DFT results

When ZnSnSbBi (space group R3m) is calculated with MACE-MPA-0 (machine-learned potential), the bulk modulus is 37 GPa.
We ran LDA on the neutral Ge vacancy (V(Ge)) in Co2GaGe (space group Fm-3m) (32-atom cell, from the pure elements) (remark: doubtful) and found that its formation energy is 1.0 eV.
When Pb2CN2Cl2 (space group C2/m) is calculated with PET-OMAD-S (machine-learned potential), the volume is 21 Å³/atom.
When the ScPd6Ga2 (110) surface (space group C2/m) (7.7 Å film) is calculated with HSE06 (remark: doubtful: it includes the strain energy of another functional's geometry), the surface energy is 1.4 J/m2.